formula	system	theory	remark	result
product complex of the gas-phase protolysis MnCp2 + HBr → MnCpBr + CpH	sextet	ωB97X-D3(BJ)	a ground state's spin is unsure	entropy difference ΔS vs. free reactants (298 K, 1 bar) -128.0 J/(mol K)
product complex of the gas-phase protolysis Ni(CH2CHCH2)Cp + H2O2 → Ni(OOH)Cp + CH3CHCH2	singlet	ωB97X-D3(BJ)	-	entropy difference ΔS vs. free reactants (298 K, 1 bar) -156.6 J/(mol K); sum of Hirshfeld charges on the atoms of the first reactant 0.22 e
reactant complex of the gas-phase protolysis Nb((CH3)3CN)(N(CH3)2)3 + N2H4 → Nb((CH3)3CN)(N(CH3)2)2(NH2NH) + HN(CH3)2	singlet	ωB97X-D3(BJ)	-	entropy difference ΔS vs. free reactants (298 K, 1 bar) -168.2 J/(mol K); sum of Hirshfeld charges on the atoms of the first reactant -0.14 e
gas-phase complex formed between WOCl4 and HCOOH prior to the addition step that gives W(HCOO)(OH)Cl4	singlet	ωB97X-D3(BJ)	-	entropy difference ΔS vs. free reactants (298 K, 1 bar) -155.7 J/(mol K); sum of Hirshfeld charges on the atoms of the first reactant -0.14 e